DFT results

crystal; space group; theory; remark; Pugh's ratio B/G; longitudinal speed of sound [km s⁻¹]; transverse wave speed c_T [km s⁻¹]; average sound speed v_avg [km s⁻¹]; Debye temperature (Θ_D) [K]; κ_ph,min [W m-1 K-1]
Zr3Ti4; P63/m, hexagonal; r2SCAN; metallic, and in good metals electrons carry most of the heat; 3.26; 5.16; 2.41; 2.71; 298; 0.76
Zr4GeN2S; P-6m2; r2SCAN; metallic, and in good metals electrons carry most of the heat; 2.19; 6.45; 3.43; 3.84; 459; 1.2